Simulation summary

EuAgTeF [P4/nmm], -3% uniaxial strain along [110] by DFT (PBEsol) => cell length a 4.164 angstrom, lattice constant c 9.638 angstrom, calculated density 8.082 g/cc, average distance from each atom to its closest neighbor 2.679 angstrom, shortest Te nearest-neighbour distance 2.861 angstrom, d_max from Te to its first coordination shell 2.861 angstrom
barium manganese molybdenum oxide (Ba2MnMoO6) [Fm-3m, #225] by DFT (PBEsol) => total magnetic moment per atom 0.36 μB per atom
Hf-Ru-Rh compound Hf3RuRh2 [P4/mmm, #123], at 16 GPa by r²SCAN+rVV10 => density of states N(E) averaged over approximately EF ± 0.2 eV 0.632 states/eV per atom
NaNbSe2 [P-6m2] by MACE-MPA-0 (machine-learned potential) => elastic stiffness constant C44 33.81 GPa, ν (Hill average) 0.255, speed of sound (longitudinal, polycrystalline) 4.858 km s⁻¹, polycrystalline transverse sound velocity 2.786 km s⁻¹, ΘD (elastic) 333.9 K